First-principles data

HSE06-D3(BJ)//r2SCAN+rVV10 gives the reaction [C5H7O2]* + HfCpCl3 → Cl* + [C5H7O2]Hf(C5H5)Cl2* (HfCpCl3 = trichloro(cyclopentadienyl)hafnium) at a full inhibitor layer of acetylacetone (enol) (bound by Hacac + OH* → C5H7O2* + H2O; 3.3 per nm²), less one molecule per cell, on amorphous HfO2 with 6.7 OH per nm² (1.19 nm² cell) (remark: not checked against measurements; in the adsorbed product the ligand only bridges to the surface; one patch of a glass that a learned potential made) a reaction energy before product desorption, relative to the separated reactants of -0.59 eV.
transition-state theory on r2SCAN+rVV10 gives the reaction O-H* + Ru(tmm)(CO)3 → O-Ru(CO)3(tmm·H)* (Ru(tmm)(CO)3 = tricarbonyl(trimethylenemethane)ruthenium) at a full inhibitor layer of butylphosphonic acid (bound by BuPO3H2 + OH* → PC4H10O3* + H2O; 3.8 per nm²), less one molecule per cell, on non-crystalline RuO2 skin on Ru(0001) carrying 3.8 OH groups per nm² (native oxide of ruthenium, modelled) (supercell area 1.57 nm², p_gas = 10 Pa) (remark: not checked against measurements; a surface atom is drawn up, over an unknown barrier; from a constrained structure, not a true saddle; its electronic state is in doubt; one patch of a glass that a learned potential made; the final products' energy is unknown; the reference layer relaxed to a lower form; with estimated vibrations) a log₁₀ of the net reaction rate per surface site (s⁻¹) at 150 °C, side reactions ignored of -38.0, a log₁₀ of the net reaction rate per surface site (s⁻¹) at 250 °C, side reactions ignored of -31.0 and a log₁₀ of the net reaction rate per surface site (s⁻¹) at 350 °C, side reactions ignored of -26.2.
transition-state theory on r2SCAN+rVV10 gives the reaction CH3S* + H2 → MeSH + H* at a full inhibitor layer of methanethiol (bound by MeSH → CH3S* + ½ H2; 6.2 per nm²) on bare TiN(100) (1.78 nm² cell, gas at 10 Pa) (remark: this method missed its lab check on layers' densities and losses) a base-10 logarithm of the product desorption rate constant in s⁻¹ at 250 °C of 8.7 and a log10 of the reactive sticking probability at 250 °C of -12.4.
transition-state theory on optB88-vdW//r2SCAN+rVV10 predicts that the reaction O-[C3H9Si]* + SiH2I2 → O-SiH2I* + [C3H9Si]I at a full inhibitor layer of (dimethylamino)trimethylsilane (bound by SiMe3(NMe2) + H* → SiC3H9* + C2H7N; 2.8 per nm²), less one molecule per cell, on amorphous SiO2 surface with an OH density of 4.1 nm⁻² (supercell area 1.45 nm², p_gas = 10 Pa) (remark: not checked against measurements; one patch of a glass that a learned potential made; the slab has a lower form; with estimated vibrations) has a log₁₀ of the net reaction rate per surface site (s⁻¹) at 250 °C, side reactions ignored of -17.3, a log₁₀ of the net reaction rate per surface site (s⁻¹) at 400 °C, side reactions ignored of -13.7 and a log₁₀ of the net reaction rate per surface site (s⁻¹) at 550 °C, side reactions ignored of -11.3.
transition-state theory on rev-vdW-DF2//r2SCAN+rVV10 predicts that the reaction [C4H9S]* + Al(iBu)3 → iBu* + [C4H9S]Al(iBu)2 (Al(iBu)3 = triisobutylaluminium) at a full inhibitor layer of butanethiol (bound by BuSH → C4H9S* + ½ H2; 5.7 per nm²), less one molecule per cell, on Ru (0001), bare (supercell area 1.57 nm², p_gas = 10 Pa) (remark: not checked against measurements; a higher saddle may lie on the way; an inhibitor lifts off the surface, over an unknown barrier; an unconfirmed saddle; with estimated vibrations) has a log10 of the rate constant from the adsorbed state in s⁻¹ at 250 °C of -7.3.
transition-state theory on HSE06-D3(BJ)//r2SCAN+rVV10 gives the reaction Mo(CO)6 → Mo(CO)5* + CO at a full inhibitor layer of trimethoxy(phenyl)silane (bound by SiPh(OMe)3 + H* → SiC8H11O2* + CH4O; 1.8 per nm²) on amorphous Al2O3 surface with an OH density of 7.2 nm⁻² (supercell area 1.11 nm², p_gas = 10 Pa) (remark: not checked against measurements; one patch of a glass that a learned potential made; the slab has a lower form; with estimated vibrations) a log₁₀ of the net reaction rate per surface site (s⁻¹) at 150 °C, side reactions ignored of -16.5, a log₁₀ of the net reaction rate per surface site (s⁻¹) at 250 °C, side reactions ignored of -13.3 and a log₁₀ of the net reaction rate per surface site (s⁻¹) at 350 °C, side reactions ignored of -11.1.
transition-state theory on HSE06-D3(BJ)//r2SCAN+rVV10 gives Hf(NO3)4 adsorbed on wz-CoO(0001) with 5.7 bridging OH nm⁻², as a model of the native oxide on cobalt (supercell area 1.40 nm², p_gas = 10 Pa) (remark: not checked against measurements; includes a rearrangement of the surface; the adsorbed molecule has a nearly broken bond) a log10 of the equilibrium fractional coverage by the intact molecule at 250 °C, ignoring reactions of 0.0.
transition-state theory on r2SCAN+rVV10 (no better than guessing on published processes) predicts that the initial uptake of bis(cyclopentadienyl)dimethylhafnium with no inhibitor on pair of bare Cu(111) and, as its reference, amorphous HfO2 with 6.7 OH/nm² (precursor pressure at the surface 10 Pa) (remark: this method missed its lab check on sticking probabilities; first steps on ideal surfaces, not a film's selectivity; one patch of a glass that a learned potential made; the limits are for a further step that takes 1 s or no time; this approach missed its lab check on selectivity; uptake on Cu(111) may be too high) has a log10 uptake-rate ratio, Cu(111) over HfO2, at 150 °C (lower bound) of -4.5, a log10 uptake-rate ratio, Cu(111) over HfO2, at 250 °C (lower bound) of -3.2, a log10 uptake-rate ratio, Cu(111) over HfO2, at 350 °C (lower bound) of -2.4, an upper estimate of log10 of the uptake rate on Cu(111) relative to HfO2 at 150 °C of -0.5, an upper estimate of log10 of the uptake rate on Cu(111) relative to HfO2 at 250 °C of -0.3 and an upper estimate of log10 of the uptake rate on Cu(111) relative to HfO2 at 350 °C of -0.1.
transition-state theory on rev-vdW-DF2//r2SCAN+rVV10 predicts that aniline adsorbed on Ge(100)-(2×1) with two H per dimer, one on each dimer atom (supercell area 1.28 nm², p_gas = 10 Pa) (remark: not checked against measurements) has a log10 of the equilibrium fractional coverage by the intact molecule at 250 °C, ignoring reactions of -9.3.
HSE06-D3(BJ)//r2SCAN+rVV10 predicts that the reaction N-H* + Ru(EtCp)2 → N-Ru(EtCp)* + EtCpH (Ru(EtCp)2 = bis(ethylcyclopentadienyl)ruthenium) at a full inhibitor layer of pinacolborane (bound by HBpin + H* → BC6H12O2* + H2; 1.7 per nm²), less one molecule per cell, on a-Si3N4 with an areal density of 4.3 per nm² for NH2 and 4.3 per nm² for NH (surface cell area 1.16 nm²) (remark: not checked against measurements; its edge-sharing tetrahedra may be unusually reactive; one patch of a glass that a learned potential made; the slab has a lower form) has a transition-state energy relative to the separated reactants of 1.38 eV, a transition-state energy relative to the adsorbed state of 2.63 eV, a change in transition-state energy due to the inhibitor (inhibited − uninhibited, most favorable site on each) of -0.29 eV, a reaction energy before product desorption, relative to the separated reactants of 0.98 eV and a reaction energy between isolated reactants and isolated products of 1.98 eV.
rev-vdW-DF2//r2SCAN+rVV10 predicts that the reaction O-H* + Ru(C6H6)(chd) → O-Ru(C6H6)(chd·H)* (Ru(C6H6)(chd) = (benzene)(1,3-cyclohexadiene)ruthenium) on monoclinic ZrO2(-111), hydroxylated (4.5 bridging OH per nm²) (surface cell area 1.33 nm²) (remark: not checked against measurements) has a reaction energy before product desorption, relative to the separated reactants of 0.18 eV.
optB88-vdW//r2SCAN+rVV10 predicts that the reaction Ru(dmpd)* + H2 → RuH* + Hdmpd on AlN(0001), with NH2 on three in four of the top Al atoms and NH3 on the rest, carrying the product of N-H* + Ru(dmpd)2 → N-Ru(dmpd)* + Hdmpd (surface cell area 1.00 nm²) (remark: not checked against measurements; the polar slab has an unscreened field; the precursor's own reaction is doubtful; the reference surface relaxed to a lower form; the saddle may be that of another motion) has a transition-state energy relative to the adsorbed state of 1.39 eV and a transition-state energy relative to the separated reactants of 1.28 eV.
rev-vdW-DF2//r2SCAN+rVV10 gives the reaction Ru(dmbd)(CO)2* + H2 → Ru(dmbd)(CO)(H2)* + CO on Si(100)-(2×1), with one H on each dimer atom, carrying the product of Ru(dmbd)(CO)3 → Ru(dmbd)(CO)2* + CO (surface cell area 1.18 nm²) (remark: not checked against measurements; other bonds change too) a transition-state energy relative to the adsorbed state of 1.91 eV, a transition-state energy relative to the separated reactants of 1.84 eV, a reaction energy before product desorption, relative to the separated reactants of 1.75 eV, a reaction energy between isolated reactants and isolated products of 1.99 eV and a gaseous product desorption energy of 0.23 eV.
optB88-vdW//r2SCAN+rVV10 predicts that the reaction pyridine → C5H4N* + H* (by C-H scission, on the surface's metal atoms) on bare cubic TaN(100), distorted (surface cell area 1.54 nm²) (remark: not checked against measurements; a structure isn't fully relaxed; its electronic state is in doubt; the ideal slab's distortion is peculiar to this cell) has a ΔEr for forming the adsorbed products from the non-interacting reactants, with the surface annealed of -2.42 eV.
transition-state theory on optB88-vdW//r2SCAN+rVV10 (no better than guessing on published processes) gives the initial uptake of tricarbonyl(2,3-dimethylbutadiene)ruthenium with no inhibitor on Si0.5Ge0.5(100)-(2×1), with one H on each dimer atom versus methylated amorphous SiO2 (a model of SiOCH), with 2.8 Si-CH3 and 1.4 OH per nm² (precursor at 10 Pa) (remark: r2SCAN+rVV10 missed its lab check on sticking probabilities; first steps on ideal surfaces, not a film's selectivity; one patch of a glass that a learned potential made; the limits are for a further step that takes 1 s or no time; the slab may have a lower form; this approach missed its lab check on selectivity; uptake on H-terminated SiGe may be too low; uptake on SiOCH may be too low) a lower limit of the log10 uptake rate ratio (H-terminated SiGe to SiOCH) at 250 °C of -2.8, a lower limit of the log10 uptake rate ratio (H-terminated SiGe to SiOCH) at 350 °C of -2.0, an upper limit of log10 uptake-rate selectivity for H-terminated SiGe over SiOCH at 250 °C of -1.0 and an upper limit of log10 uptake-rate selectivity for H-terminated SiGe over SiOCH at 350 °C of 0.5.
transition-state theory on r2SCAN+rVV10 gives the reaction [C6H5N]H* + AlMe2(OiPr) → [C6H5N]AlMe(OiPr)* + CH4 (AlMe2(OiPr) = isopropoxodimethylaluminium) at a full inhibitor layer of aniline (bound by aniline → C6H6N* + ½ H2; 2.7 per nm²) on bare W(110) (1.48 nm² cell, gas at 10 Pa) (remark: not checked against measurements; with estimated vibrations) an Arrhenius activation energy of the surface reaction starting from the adsorbed state at 250 °C of 1.28 eV, a log10 of the prefactor of the reaction from the adsorbed state in s⁻¹ at 250 °C of 13.1, a log10 of the rate constant from the adsorbed state in s⁻¹ at 250 °C of 0.7, a decadic logarithm of the reverse reaction rate constant, k in s⁻¹, at 250 °C of -0.1 and a log10 of the reactive sticking probability at 250 °C of -6.0.